Computed values

Crystal & Space group & Case & lab value & Method & Remark & Result \\
\hline
TaNbPt & Fmmm & - & - & SevenNet-l3i5 (machine-learned potential) & doubtful: it relaxed to a cell whose proportions differ from the given one's by over 8% & lowest zone-center optical phonon frequency (negative if imaginary) 21.86 cm⁻¹ \\
Al1 Ba4 Mg1 & P4/mmm, no. 123 & - & - & PBEsol & - & lowest zone-center optical phonon frequency (negative if imaginary) 28.80 cm⁻¹ \\
Ni3Sn & P63/mmc & +1.6% biaxial strain in the (0001) plane, other dimensions held & - & r2SCAN & - & lowest zone-center optical phonon frequency (negative if imaginary) 94.97 cm⁻¹ \\
Br1 H2 I3 Tl2 & Fmm2, no. 42 & - & - & HSE06 & - & atomic volume 34.3 Å3/atom \\
La1 S3 Zn2 & P$\bar{3}$m1, no. 164 & - & - & PBEsol & - & D(E) averaged from about 0.2 eV below to about 0.2 eV above E$_{F}$ 0.317 states/eV per atom; VRH shear modulus G 34.39 GPa; Hill-averaged Young's modulus 90.60 GPa; elastic stiffness constant C$_{11}$ 116.7 GPa; elastic stiffness constant C$_{12}$ 58.63 GPa; elastic stiffness constant C$_{13}$ 60.51 GPa \\
C4 Mo2 Nb1 Ta1 & Pmm2, no. 25 & - & - & vdW-DF3-opt1 & - & atomic volume 10.7 Å3/atom \\
rhombohedral arsenic & - & -1% uniaxial strain parallel to [11$\bar{2}$0] & - & HSE06+D3(BJ) & - & D(E) averaged from about 0.2 eV below to about 0.2 eV above E$_{F}$ 0.033 states/eV per atom; strain energy per atom 0.642 meV/atom; uniaxial stress σ (positive in tension) -1.107 GPa \\
Al1 F5 Mn1 & Immm, no. 71 & (100) plane strained biaxially by +0.8% & unstrained Al1 F5 Mn1 (phase not stated): ordered moment 4.05 μB (for Mn, 1.2 K) & PBEsol & - & max. atomic spin moment m$_{s}$ 4.291 μB; strain energy per atom 1.109 meV/atom; mean in-plane normal stress in the tension-positive convention 1.788 GPa \\